Computed values

[HSE06 hybrid DFT] AuCsTe2Se(100) surface (space group C2/c, No. 15), 9.7 Å film: surface formation energy = 0.26 J m-2
[BLYP] intermetallic Ta3In(110) surface (space group P4/mmm, No. 123), 4.8 Å film: WF = 4.03 eV
[MACE-MPA-0 (machine-learned potential)] VHf2CN2 (space group P3m1, No. 156) (remark: without LO-TO splitting): ω_max(Γ) = 505 cm-1
[HISS] magnesium cadmium oxide (MgCd2O3) (space group Cc, No. 9), (010) facet, 15.6 Å film: electron affinity = 3.97 eV